First-principles data

Calculations on Mg4Mo2O9 in P-3c1 with hybrid DFT (HSE06) yield a net spin moment of 0.00 μB/atom.